Calculations on interstitial W in zinc-blende BP in F-43m with r²SCAN (remark: the spin is unsure; a lower state may be missing) yield an unpaired electron number in the q = +2 state of 0.0, an unpaired electron number in the q = +1 state of 1, an unpaired electron number in the q = 0 state of 0.0 and a W local moment for q = +1 (PAW sphere) of 0.30 μ_B. Calculations on the etch step SOCl2(g) → Cl (on 1 Si) + SOCl (on 1 N and 1 Si) (SOCl2 breaking its S-Cl bond) on bare β-Si3N4(0001) (1.50 nm² cell) with r2SCAN+rVV10 (remark: not checked against measurements; no saddle was found; the surface is metastable, as it has a lower form) yield an E_act (measured from the beginning of the reaction pathway) of 0.00 eV.